DFT results

compound	space group	case	theory	result
titanium disilicide (TiSi₂)	#153	Bi-on-Ti substitution, 1 out of 9	DFT-r2SCAN	a-axis lattice constant 4.789 Å; cell length c 6.673 Å; avg. dopant–NN distance (10 neighbors) 2.922 Å; relative change in mean atomic volume 5.207 %
MgYPdAg(110) slab	#216	slab thickness = 21.6 Å	r²SCAN+D3(BJ)	density of electronic states g(E) within roughly 0.2 eV on either side of the Fermi level 0.636 states/eV per atom